| Crystal | Symmetry | System | Method | Remark | Result |
|---|---|---|---|---|---|
| the reaction Co(tmeda)Cl2* + Si* → Co(tmeda)Cl* + SiCl* on Co/Si-terminated CoSi2(110) | - | tmeda: tetramethylethylenediamine | rev-vdW-DF2 | - | transition-state Co–Cl bond length for the bond being broken 3.09 Å; transition-state Cl–Si distance for the bond being formed 2.76 Å; modulus of the imaginary harmonic frequency of the transition structure on a rigid slab 65 1/cm; Q_ads^TS (Bader, net) -0.16 e; ΔE_ZPE‡ for the forward reaction -0.02 eV |
| amorphous 1:3:6 indium-gallium-zinc oxide | - | O atom (bonded to 4 Zn; 2.90 Å from the defect) at an O vacancy holding one H (charge +1; as H on metal; the missing O was bonded to 1 Ga and 2 Zn; nearest metals Zn at 1.8 Å, Ga at 1.8 Å, Ga at 2.8 Å, Zn at 2.9 Å and Zn at 3.4 Å) | HSE06 on r2SCAN geometries | such values missed their lab check; a learned potential made the glass; the sign means little, as η is near 1 | NQCC C_Q for ¹⁷O -2.85 MHz |
| Ga substituting for As near the interface of Al2O3 with the cation-terminated In0.5Ga0.5As(001) surface | - | d = 2.6 Å from interface 1 on the In0.5Ga0.5As side, upper In0.5Ga0.5As (001) face with cation termination contacting Al2O3, 2×Ga + 2×In coordination | HSE06 | one site in one model | net spin moment, q = -2 0.00 μ_B; shortest bond distance from the Ga atom, to a neighboring Ga, charge state -2 2.379 Å; net atomic charge on the Ga atom from IAO population analysis, charge state -2 -0.52 e |
| bare Ir(111) | - | ordered monolayer of the amine C10H6F17N (R-NH2 → RNH2*, R = 1H,1H,2H,2H-perfluorodecyl), 2.62 molecules per nm², 1 per cell | optB88-vdW on rev-vdW-DF2 geometries | not checked against measurements; noisy by about 0.05 eV | work function of the surface without the monolayer 5.78 eV |
| MoCl5 adsorbed on fluorinated β-Ga2O3(010), with 2.9 terminal F and 8.7 bridging F per nm² | - | coverage 0.73 per nm², reacted: split into MoFCl4 (with F from the surface, on F and Ga) and Cl (on Ga), 1 Mo-Cl bond opened | rev-vdW-DF2//r2SCAN+rVV10 | not checked against measurements; the surface is metastable, as it has a lower form; other products may be lower | reactive adsorption energy from the gas (negative if exothermic) -1.72 eV |
| monoclinic ZrO2 | P21/c | Si on Zr's site next to Y on Zr's site, charge -1, atom: O with 1 Si at 1.64 Å, 1 Zr at 2.25 Å and 1 Y at 2.35 Å, 1.6 Å from the defect | r2SCAN ΔSCF | such values missed their lab check | O 1s XPS chemical shift vs. the equivalent site in the defect-free crystal 0.51 eV; ΔEB(O 1s) relative to the perfect-crystal O site average 0.28 eV; O 1s BE shift due to initial-state effects, relative to the same lattice site in the pristine bulk -0.01 eV; final-state contribution to the O 1s core-level shift relative to the same site in the perfect crystal 0.52 eV |
| α-cristobalite SiO2(101) with a single-silanol density of 4.9 nm⁻² | - | band of the O-H stretch of weakly hydrogen-bonded OH bonded to Si (the lower in wavenumber of 2 such; one mode per cell) at the reacting site before the step Ge-O-H* + HfCl4 → Ge-O-HfCl3* + HCl (earlier: GeCl4 binds at O-H and loses Cl as HCl, then H2O replaces the grafted group's Cl with OH, releasing HCl (three times)), simulation cell of 1.6 nm² | PBEsol | - | avg. bond length (stretching bonds) 0.985 Å |
| an extra Rh atom in phosphosilicate glass with one P to eight Si | - | Fermi level at mid-gap | HSE06 on r2SCAN geometries | not checked against measurements; the glass is a bond-switching model | preferred charge state 1 e |
| V_O in a-In-Ga-O (In:Ga = 3:1) | - | independent structural model 6 with 180 atoms | HISS + transition-state theory with r2SCAN prefactors | a learned potential made the glass; not checked against measurements; corrected for the glass's own relaxation | base-10 logarithm of the defect diffusivity in cm²/s at 200 °C, Fermi energy at the conduction band edge, with trapping at charge 0 -14.6 |
| reaction Ni(tmeda)Cl2(g) + 3 SiH4(g) → NiSi2(s) + tmeda(g) + SiCl2(g) + 6 H2(g) | - | tmeda: tetramethylethylenediamine | RPBE//rev-vdW-DF2 | this method missed its lab check, putting depositions too far uphill | ZPE-uncorrected reaction energy (electronic energies only) -0.72 eV; ΔG_rxn (200 °C, each gas at 1 bar) -3.43 eV; ΔG_rxn (300 °C, each gas at 1 bar) -3.92 eV; ΔG_rxn (400 °C, each gas at 1 bar) -4.43 eV |
| CoCp2 adsorbed on bare InP(110) | - | molecularly adsorbed at 0.68 per nm² | r2SCAN+rVV10 | - | surface preparation energy (distortion to the adsorption geometry) 0.12 eV; deformation energy of the adsorbate 0.14 eV; E_int between the deformed adsorbate and surface -1.33 eV; nonlocal dispersion contribution to the adsorption energy -0.42 eV |
| a single W adatom on Pt(111) under 3% of biaxial compression | - | - | transition-state theory on PBEsol | not checked against measurements; the prefactor is assumed, and may be tenfold off; only a scale, as the barrier is under 3 kT | hopping rate per path in the easiest direction at 400 °C 1e+12 s⁻¹ |